Calculated properties

Compound  Case  Functional  Remark  Distance from Si to its nearest bonded N neighbour [Å]  d_max(Si–N) [Å]  Distance from surface Si to the bonded O atom of the adsorbate [Å]
amorphous Si3N4 surface with 4.3 NH2 and 4.3 NH groups per nm²  surface Si atom (bonded to 3 N, and to O of the adsorbate; 2.3 Å below the adsorbate-free surface's top heavy atom) beside reacted RuCpEt(CO)2 (inserted into a surface Si-N bond), surface coverage 0.86 nm⁻²  r2SCAN+rVV10  one small patch, and a learned potential made the glass; the surface is metastable, as it has a lower form; other products may be lower  1.68  1.71  1.69